Calculated properties

formula  symmetry  theory  remark  net magnetic moment μ [μB/atom]
Y2Bi12SnRuO24  R-3, No. 148  r2SCAN  -  0.00
V2OF8  P-1  r2SCAN+U+rVV10  -  0.00
ScPd2  P6222, No. 180  r2SCAN+rVV10  -  0.00
Os2As3Se  C2/m, No. 12  r2SCAN+rVV10  -  0.00
Ni8CdZn2Si13  F-43m, No. 216  r2SCAN  -  0.00
Zr2Ni2InSb  P-4m2, No. 115  LDA  -  0.00
HgCd4ZnTe2Se4  C2  r2SCAN+rVV10  -  0.00
ZrTa2PbC2  P-3m1, No. 164  r2SCAN  -  0.00
Mg4Cd4Zn7GeSe16  C2  r2SCAN  -  0.00
BiGe7O15F  P1, No. 1  HSE06  -  0.00
TlPaO3  Pm-3m, No. 221  r2SCAN  -  0.00
Cs2MgF4  I4/mmm, No. 139  r2SCAN  -  0.00
ScHfVMo3C6  P-6c2, No. 188  r2SCAN  -  0.00
NaBiO3  Pnma  r2SCAN  -  0.00
Ca15Tc(O2)16  I4/mmm, No. 139  r2SCAN  the magnetic order is undecided  0.10
Ba2YInO5  Ima2, No. 46  r2SCAN  -  0.00
V24Si24SbAs22Te  Cm, No. 8  r2SCAN  -  0.00
Fe3Pd  Fm-3m  r2SCAN  -  2.31
Sc5Zr2WN8  C2/m  r2SCAN  -  0.00
La4Ni3Os  Pmm2, No. 25  r2SCAN  -  0.00
Ti9Pt2C8  R-3m  r2SCAN  -  0.00
MgCoSnO4  Imma, No. 74  r2SCAN  -  0.00
Li2ThI6  P321  r2SCAN+rVV10  -  0.00
Hf3CoSi3  Cmcm, No. 63  r2SCAN  -  0.00